Computed values

1. BaAgSn in P4/nmm: SOGGA calculated energy band gap 0.0 eV
2. MgWO4 in Cmcm: PET-OMAD-S (machine-learned potential) lowest q = 0 optical phonon frequency ν_opt (minus sign if imaginary) 80.82 cm^-1, orientation-averaged phonon thermal conductivity at 300 K 6.747 W/m-K, average κL at 300 K (isotopically pure) 6.809 W/m-K
3. Sc2O2S in P-3m1: PET-OMat-S+D3(BJ) (machine-learned potential) K0 142 GPa
4. V3Mo in Cmcm: HSE calculated energy band gap 0.0 eV
5. Ti3MoRu2 in P4/mmm: GGA-PBEsol cell volume per atom 15 Å^3/atom
6. AgGa2Zn5 in I4/mmm: PET-MAD-S 1.6 (machine-learned potential) K0 78 GPa
7. In3Ga3AlAs7 in R3m: r²SCAN cell volume per atom 25 Å^3/atom
8. In2Al5As7 in I-4m2: rMS-RPBEl electron effective mass m* 0.16 m_e
9. FeGaSn in F-43m: r²SCAN (remark: not the ground state; doubtful; without LO-TO splitting) highest Γ-point phonon frequency 206 cm^-1
10. B6N5As in Pmm2: MS0 cell volume per atom 7 Å^3/atom
11. ScZrTaO6 in P42nm: MACE-MPA-0+D3(BJ) (machine-learned potential) single-crystal elastic constant C44 87.89 GPa, νH 0.307, longitudinal wave speed cL in a polycrystal 7.188 km s⁻¹, transverse sound velocity vt of the polycrystalline aggregate 3.793 km s⁻¹, ΘD (elastic) 545.6 K
12. Ga4P2BiSb in P-4m2: r²SCAN ρ_calc 5.592 g/cm³, average nearest-neighbour interatomic distance 2.483 angstrom, unit-cell edge length a 4.119 angstrom, length of lattice vector c 11.75 angstrom, mean radius of the first coordination shell around the gallium site 2.490 angstrom